Task: estimate the Stillinger-Weber (force field) result for rhombohedral HgCd4Te5 [R3m].
Answer: cell volume per atom 34 A^3/atom

Task: estimate the HSEsol result for tetragonal MgSrK2P2 [P-4m2] (in the unit cell of K2CaMgP2).
Answer: calculated smallest valence-to-conduction band gap at the same k-point 2.281 eV

Task: estimate the HSE03 result for orthorhombic Pd2Pt [Cmcm] (in the unit cell of PtNi2).
Answer: calculated band gap 0.0 eV

Q: What does PET-OMAD-S (machine-learned potential) give for Al2PAs [P3m1] (-1.2% biaxial strain in the (0001) plane)?
A: The cell volume per atom is 21 A^3/atom.

Q: What does MACE-MPA-0 (machine-learned potential) give for rhombohedral C3Si7 [R3m]?
A: The ΔH_f is 0.3 eV atom⁻¹.

Q: What does LDA give for rhombohedral AgCaSeI [R-3m]?
A: The lowest zone-center optical phonon frequency (negative if imaginary) is 29.75 cm^-1.

Q: What does HSE06 give for Cd4HgSe5 [R3m] (at 2 GPa)?
A: The unit-cell parameter a is 4.298 Å, the unit-cell parameter c is 52.59 Å, the density is 6.188 g/cm^3, the nearest-neighbor distance averaged over all atoms is 2.630 Å, the distance from cadmium to the closest atom in its first coordination shell is 2.627 Å and the largest Cd–ligand distance in the first coordination shell is 2.632 Å.

Task: estimate the HSE06 result for tetragonal W3Nb2Al [P4/mmm].
Answer: stiffness matrix element C33 436.6 GPa, stiffness matrix element C44 73.75 GPa, Poisson's ratio (Hill) 0.326, longitudinal acoustic velocity (polycrystalline average) 5.253 km s⁻¹, aggregate shear-wave velocity V_S 2.668 km s⁻¹ and θ_D from the mean sound velocity 351.1 K

Q: What does PBEsol give for monoclinic Ga4MgO7 [C2/c]?
A: The calculated smallest valence-to-conduction band gap at the same k-point is 2.625 eV.

Q: What does r²SCAN give for tetragonal Cd4GeS5 [I4/mmm] (in the unit cell of Cd4SnS5)?
A: The D(E) averaged from about 0.2 eV below to about 0.2 eV above E_F is 0.035 states/eV per atom.

Q: What does PBEsol give for tetragonal V4MoNb [I-4m2]?
A: The calculated band gap is 0.0 eV.

Q: What does PBEsol give for gamma-CsPbI3 [Pnma] (+0.5% biaxial strain in the (001) plane)?
A: The strain energy is 0.159 meV per atom and the mean in-plane stress σ_∥ (positive = tensile) is 0.114 GPa.

Q: What does LDA give for trigonal GaInTe [P3m1] (under uniaxial strain of -2% in the [0001] direction)?
A: The cell volume per atom is 26 A^3/atom.

Q: What does PBEsol give for Mg2PbS3 [P-3m1]?
A: The reciprocal of the direction-averaged inverse hole effective mass is 0.397 m_0, the Hill-averaged shear modulus G_H is 40.93 GPa, the polycrystalline Young's modulus (Hill) is 103.0 GPa, the stiffness matrix element C11 is 116.0 GPa and the stiffness matrix element C12 is 42.47 GPa.

Task: estimate the optB86b-vdW result for monoclinic molybdenum monocarbide [P21/m].
Answer: D(E) averaged from about 0.4 eV below to about 0.4 eV above E_F 0.480 states/eV per atom

Q: What does rSCAN give for rhombohedral Al2MgB6 [R-3m]?
A: The D(E) averaged from about 0.4 eV below to about 0.4 eV above E_F is 0.090 states/eV per atom.